First-principles data

Crystal	Space group	System	expt.	Theory	Remark	Result
ordered Hf0.5Zr0.5GeO4	I-4	-	-	SevenNet-0 (machine-learned potential)	-	stiffness matrix element C44 66.24 GPa; Poisson's ratio (Voigt–Reuss–Hill average) 0.331; vL (polycrystal) 6.688 km/s; vt (polycrystal) 3.365 km/s; elastic Debye temperature θD 510.0 K
WMoTe4	P-6m2	-0.8% biaxial strain in the (0001) plane	-	rev-vdW-DF2	-	V/N 25.3 Å³ per atom
SrO	P63/mmc	input structure: wurtzite (B4)	SrO (NaCl type, Fm-3m): band gap 6.0 eV (approximate)	DFT (PBEsol)	-	calculated VBM–CBM gap 2.62 eV
In4NPAs2	P1	-	-	hybrid DFT (HSE06)	doubtful: it includes the strain energy of another functional's geometry	total energy with respect to the Pm configuration with 62% unlike-atom pairs 4.801 meV atom⁻¹